Calculated properties

Task: estimate the LAK + a wind-force scattering model result for the impurity-diffusion jump of one palladium atom into a neighboring ruthenium vacancy in Ru (P6_3/mmc, No. 194) (d = 2.7 Å, Δ(x, y, z) = (1, 1, 0) in fractional coordinates) (remark: the same calculation in r2SCAN missed its lab check; its sign is often wrong in transition metals).
Answer: electron-wind coefficient K = Z*_wind ρ for current along the jump (negative for a push along the electron flow) -35 μΩ·cm

Task: estimate the r²SCAN+rVV10 result for SiBr4 adsorbate on a clean NiSi(010) substrate, space group Pnma (No. 62, standard setting), b shortest (0.89 intact molecules per nm²) (remark: the thin slab distorts; the surface is metastable, as it has a lower form; at best metastable, as a reacted form is lower in r2SCAN+rVV10).
Answer: net Bader charge of the adsorbate -0.01 e and adsorbate-induced work function change -0.62 eV

Task: estimate the r²SCAN + one-dimensional multiphonon theory with HSE06 coupling result for interstitial H in beta-Si3N4 (P63/m) (net spin 1 μB at charge 0 and 0 μB at charge -1, in a metastable form at charge -1) (remark: one charge is never the lowest (negative U); one vibration describes it poorly; from an extrapolated curve; other routes probably dominate; near or past the s-wave limit, so it only shows fast capture; depends on where the coupling is taken; such values missed their lab check badly, and real capture can be far faster).
Answer: direct MPE hole capture cross section at 300 K (initial charge -1) 6.9e-14 cm²

Q: What does PBE0-D3(BJ)/SMD//B3LYP-D4 give for the splitting of SiF3-OSiH3 (model cluster for SiO2) at its Si–O bond by the HF2⁻ anion together with the NH4⁺ cation in aqueous medium (1 M pre-complexed etchant, +3 explicit H2O, associative route) (remark: this method missed its lab check)?
A: The Gibbs energy change ΔG for forming the prereaction complex from the separated reactants at 25 °C is 24.1 kJ/mol, the free energy of TS1 (Si–F formation with H transfer) relative to the isolated reactants at 25 °C is 29.1 kJ/mol, the ΔG of the first intermediate (adduct) vs. separated reactants at 25 °C is -12.3 kJ/mol, the ΔG‡ of TS2 measured from the separated reactants at 25 °C (Si–F formation with 3 H transfers) is 12.7 kJ/mol, the second-intermediate free energy referenced to the free reactants (adduct, 25 °C) is -24.5 kJ/mol and the Gibbs free energy change from the isolated reactants to transition state 3 (silicon–oxygen bond scission) at 25 °C is -7.4 kJ/mol.

Q: What does ωB97M-V//ωB97X-D3(BJ) give for gas-phase elimination of an atomic fluorine anion from BHFCl⁻ to leave BHCl (remark: not checked against measurements; the ion is at best metastable)?
A: The ΔE of dissociation at 0 K is 3.61 eV.

Q: What does optB88-vdW//r²SCAN+rVV10 give for an inhibitor layer of (dimethylamino)dimethyl(octyl)silane (bound by SiMe2(nOct)(NMe2) + H* → SiC10H23* + C2H7N) on amorphous Al2O3 with 7.2 OH per 100 Å² of surface (1.11 nm² of surface per supercell) (remark: r2SCAN+rVV10 missed its lab check on layers' densities and losses; one patch of a glass that a learned potential made; the slab has a lower form)?
A: The differential reaction energy per molecule between coverages of 0 and 0.9 nm⁻² is -1.88 eV, the differential reaction energy per molecule between coverages of 0.9 and 1.8 nm⁻² is -1.46 eV, the differential reaction energy per molecule between coverages of 1.8 and 2.7 nm⁻² is -1.49 eV and the differential reaction energy per molecule between coverages of 2.7 and 3.6 nm⁻² is -0.98 eV.

Task: estimate the HSE result for tetragonal (P42/nmc) ZrO2 with Zn on 6.25% of the cation sites and compensating vacancies on 3.12% of the O sites (stress-free, one quasi-random Zr30Zn2O62 cell) (remark: not checked against measurements).
Answer: calculated band gap E_g (counting any defect levels) 5.59 eV

Task: estimate the RPBE on rev-vdW-DF2 geometries result for one Mn atom on defect-free freestanding single-layer 1H-TaS2 (remark: not checked against measurements; assumes that the spin changes freely).
Answer: energy barrier for passing through the monolayer from the landing site 3.31 eV

Task: estimate the r²SCAN on r²SCAN+rVV10 geometries result for an F atom (bonded to Mo; F-Mo 1.82 Å; one of 2 alike) of intact adsorbed MoF6 on bare monoclinic HfO2(-111) (coverage 0.76 per nm²) (remark: at best metastable, as a reacted form is lower).
Answer: ground-state partial charge on F from Bader analysis -0.51 e

Task: estimate the r²SCAN+rVV10 result for wurtzite AlN with Ca on 25% of the cation sites and Hf on 25% of the cation sites (stress-free, one quasi-random Al24Ca12Hf12N48 cell).
Answer: mean net Bader charge of Al 2.48 e, mean net Bader charge of Ca 1.44 e, mean net Bader charge of Hf 2.29 e and mean net Bader charge of N -2.17 e

Q: What does scalar-relativistic ωB97M-V give for an isolated Al⁰–Cu⁰ atom pair (lowest-energy electronic solution found, head-on encounter, energy as E_CM) (remark: not checked against measurements)?
A: The minimum interatomic separation R_min in a collision at 1 eV is 1.684 Å, the minimum interatomic separation R_min in a collision at 3 eV is 1.576 Å, the minimum interatomic separation R_min in a collision at 10 eV is 1.369 Å, the minimum interatomic separation R_min in a collision at 30 eV is 1.127 Å, the minimum interatomic separation R_min in a collision at 100 eV is 0.879 Å and the minimum interatomic separation R_min in a collision at 300 eV is 0.671 Å.

Q: What does rev-vdW-DF2 give for AlH2Cl* → AlH2* + Cl* on Al/Rh-terminated RhAl(110)?
A: The breaking Al-Cl bond distance at the TS is 2.83 Å, the ν‡ (magnitude of the imaginary frequency, fixed slab) is 69 cm⁻¹, the q_Bader(ads) at the TS is 0.19 e and the ZPE correction to E_a,fwd is 0.01 eV.